Calculated properties

We ran DFT (r2SCAN) on Ca2ZnSn (space group Fm-3m) and found that its density is 4.113 g/cc, its ⟨dNN⟩ is 3.260 angstrom, its a-axis lattice constant is 7.529 angstrom and its ⟨d⟩ from the Zn site to its 8 NNs is 3.260 angstrom. We ran DFT-PBEsol on FeIr3Pd3 (space group Cm) (remark: not the ground state) and found that its density is 16.25 g/cc, its ⟨dNN⟩ is 2.648 angstrom, its a-axis lattice constant is 8.959 angstrom, its unit-cell parameter b is 2.706 angstrom, its c-axis lattice parameter is 8.061 angstrom and its β angle of the conventional unit cell is 95.43 °.